Calculated properties

CCSD(T)//ωB97X-D3(BJ) run on the gas-phase dissociative electron attachment e⁻ + SiH3(NHtBu) → SiH3⁻ + NHtBu (remark: not checked against measurements) finished: reaction threshold energy from thermochemistry at 0 K = 2.74 eV
ωB97M-V//ωB97X-D3(BJ) run on the gas-phase dissociative electron attachment e⁻ + GaCl2(OiPr) → GaCl2⁻ + OiPr (remark: not checked against measurements) finished: reaction threshold energy from thermochemistry at 0 K = 0.58 eV
CCSD(T)//ωB97X-D3(BJ) run on the gas-phase dissociative electron attachment e⁻ + ZnEt(NCO) → Zn(NCO) + C2H5⁻ (remark: not checked against measurements) finished: reaction threshold energy from thermochemistry at 0 K = 3.42 eV
r²SCAN-D4//ωB97X-D3(BJ) run on gas-phase dissociative ionization e⁻ + Fe(allyl)2 → Fe(allyl)⁺ + allyl + 2 e⁻ (remark: not checked against measurements; a ground state's spin is unsure) finished: reaction threshold energy from thermochemistry at 0 K = 9.97 eV
PBE0-D3(BJ)//ωB97X-D3(BJ) run on the gas-phase dissociative electron attachment e⁻ + SnCl2(OH2) → SnCl2⁻ + H2O (remark: not checked against measurements) finished: reaction threshold energy from thermochemistry at 0 K = -0.97 eV
B2GP-PLYP-D3(BJ)//ωB97X-D3(BJ) run on gas-phase dissociative ionization e⁻ + AsH2(OEt) → AsH2 + OEt⁺ (rearranged) + 2 e⁻ (remark: not checked against measurements) finished: reaction threshold energy from thermochemistry at 0 K = 9.13 eV
r²SCAN-D4//ωB97X-D3(BJ) run on the gas-phase dissociative ionization e⁻ + GaMe3(SMe2) → GaMe3⁺ + Me2S + 2 e⁻ (remark: not checked against measurements) finished: reaction threshold energy from thermochemistry at 0 K = 8.95 eV
CCSD(T)//ωB97X-D3(BJ) run on gas-phase dissociative electron attachment e⁻ + TaCl(OEt) → TaCl⁻ + OEt (remark: not checked against measurements; a ground state's spin is unsure; a structure keeps a stray imaginary mode) finished: reaction threshold energy from thermochemistry at 0 K = 4.33 eV